First-principles data

non-crystalline SiO2 with free OH at an areal density of 1.4 nm⁻², etch step (*O)SiF3 + HF(g) + H2O(g) → *OH + H2O(g) + SiF4(g) (HF breaking the last Si-O back bond, with H2O as the proton's relay; once the site has reacted with 2 HF), at the Si that starts bonded to F at 1.56, F at 1.57, F at 1.58 and O at 1.59 Å, whose 1.59 Å bond breaks, 1.45 nm² cell; r²SCAN+rVV10 (remark: a lower adsorbed state, with the proton already passed, may exist; one patch of a glass that a learned potential made; one site of one small amorphous model; the surface is metastable, as it has a lower form); zero-point correction to the co-adsorption energy of both molecules before reaction 0.24 eV
Cl/NH-terminated β-Si3N4(0001) (6.0 Cl/nm², 6.0 NH/nm²), etch step (*N)2(*NH)SiCl + HF(g) + NH3(g) → (*N)2(*NH)SiF + HCl(g) + NH3(g) (HF replacing Cl, with NH3 as the proton's relay), 1.50 nm² cell; r²SCAN+rVV10; zero-point correction to the co-adsorption energy of both molecules before reaction 0.15 eV; zero-point correction to the reaction energy (from the separated reactants to the separated products) -0.03 eV
Si(111):H with one H per top Si, etch step (*Si)3SiF + HF(g) + NH3(g) → (*Si)2SiF2 + *SiH + NH3(g) (HF breaking the Si-Si back bond, with NH3 as the proton's relay), 1.15 nm² cell; r²SCAN+rVV10; zero-point correction to the co-adsorption energy of both molecules before reaction 0.16 eV; zero-point correction to the reaction energy (from the separated reactants to the separated products) 0.03 eV